DFT results

| formula | space group | case | theory | remark | result |
|---|---|---|---|---|---|
| zinc-blende AlAs | F-43m | C on As's site next to Si on Al's site, charge 0, C3v symmetry, local vibrational mode: the highest of 5 found about its light atoms, mainly a stretch of Si-C | PBEsol at r²SCAN's lattice | further local modes may be missing | harmonic wavenumber (64-site cell, one k-point) 641 cm-1 |
| hydroxylated m-HfO2(-111) with 2.3 terminal and 2.3 bridging OH groups per nm² | - | band of the twist of CH2 bonded to two C (mixed with the rock of CH3 bonded to C; one mode per cell) at the reacting site after the step O-H* + Ru(EtCp)(dmpd) → O-Ru(EtCp)* + Hdmpd (dmpd = 2,4-dimethylpentadienyl), 1.3 nm² cell | rev-vdW-DF2 | such values missed their lab check in r2SCAN+rVV10; the product may have lower forms | harmonic wavenumber 1253 cm-1 |
| cubic Y2O3 | Ia-3 | N dopant on an O site paired with a Si dopant on an Y site, charge +1, C1 symmetry, local vibrational mode: the 3rd highest of 5, shared by the defect's Si and N | PBEsol at r²SCAN's lattice | its lab check passed, but had no case like this | harmonic wavenumber 719 cm-1 |
| OH-terminated α-cristobalite SiO2(101) with 4.9 single Si-OH groups per nm² | - | band of the bend of OH bonded to Hf and Si (one mode per cell) at the reacting site after the step O-HfBr3* + H → O-HfBr2* + HBr (earlier: HfBr4 binds at O-H and loses Br as HBr), 1.6 nm² cell | rev-vdW-DF2 | such values missed their lab check in r2SCAN+rVV10; the product may have lower forms | harmonic wavenumber 1086 cm-1 |